First-principles data

Formula & System & Theory & Remark & Core-level C 1s binding-energy shift (relative to C bonded to 3 H and N in gaseous Sn(tBu)(NMe2)3) [eV] \\
\hline
α-cristobalite SiO2 (101) with silanol number α_OH = 4.9 nm⁻² (single silanols) & C atom (in C8H21N2Sn; bonded to 3 H and N; one of 4 alike) of the adsorbed product of the step O-H* + Sn(tBu)(NMe2)3 → O-Sn(tBu)(NMe2)2* + HNMe2, at a coverage of 0.61/nm² & HSE06 ΔSCF on r2SCAN+rVV10 geometries & not checked against measurements; the product may have lower forms & 0.55 \\